Formula  Symmetry  lab value  Theory  Remark  Formation enthalpy [eV/atom]
GaNa4Br5  I4/m, #87  -  PET-OMat-S (machine-learned potential)  -  -1.5
Ga4PAs2Sb  I-42m, #121  -  WC  -  -0.3
In5AlP6  Pmm2  -  DFT (PBEsol)  -  -0.3
SnLi  P2/m, #10  SnLi (ζ): formation enthalpy -70.2 kJ/mol  PET-MAD-S 1.6 (machine-learned potential)  -  -0.3
Ag3CuTi2  P-6m2, #187  -  PET-OMAD-S (machine-learned potential)  -  0.0
CdIrCa2C  P4/mmm, #123  -  PET-OMat-S (machine-learned potential)  -  -0.3
Y2MgF8  C2/m, #12  -  SCAN+rVV10  -  -4.3
Ge7S2SeTe4  R3m, #160  -  vdW-DF3-opt1  -  -0.2
Bi2MnO6  P-31m, #162  -  DFT (r2SCAN)  not the ground state  -1.1
ZnMg3N  Pm-3m, #221  -  PBEsol+D3(BJ)  doubtful: it includes the strain energy of another functional's geometry  -0.4
ScRbSe2  P-3m1, #164  -  PET-OMAD-S (machine-learned potential)  -  -1.6
PdCoMn4Ta6  I4/mmm, #139  -  DFT (PBEsol)  -  -0.2